{"compound": "bismuth molybdenum oxide Bi2Mo3O12", "space_group": "P21/c, No. 14", "method": "HSE06+D3", "remark": "D3 may have made this false", "energy of formation [eV/atom]": -1.7}
{"compound": "ErVO4", "space_group": "I41/amd", "method": "DFT-PBE", "energy of formation [eV/atom]": -3.1}
{"compound": "Pr3Ga3Ge2O10S3", "space_group": "P-62c, No. 190", "method": "r2SCAN+rVV10", "energy of formation [eV/atom]": -2.4}
{"compound": "pyrite-type OsSe2", "measured": "formation enthalpy = -120.1 kJ/mol (298.15 K)", "method": "DFT-PBE", "energy of formation [eV/atom]": -0.2}